Computed values

DFT (PBE) run on trigonal InBP₂ [No. 156] finished: formation energy = 0.17 eV per atom
SCAN run on cubic YB₆ (yttrium hexaboride) [No. 221] finished: formation energy = -0.45 eV per atom
DFT-LDA run on cubic La₃PbTe₄ [No. 221] finished: formation energy = -1.27 eV per atom
DFT (PBE) run on hexagonal TiC₂ (titanium dicarbide) [No. 191] (remark: doubtful: it includes the strain energy of another functional's geometry) finished: formation energy = 0.49 eV per atom
DFT (PBE) run on B2 cobalt aluminide finished: formation energy = -0.61 eV per atom [measured: formation enthalpy = -110 kJ/mol]
PET-OMAD-S (machine-learned potential) run on tetragonal ZrTaC₂ [No. 129] finished: formation energy = -0.84 eV per atom
PET-OMat-S (machine-learned potential) run on TiCoAg2 [P4mm] finished: formation energy = -0.04 eV per atom
DFT (PBEsol) run on hexagonal LuAuGe [No. 186] finished: formation energy = -0.81 eV per atom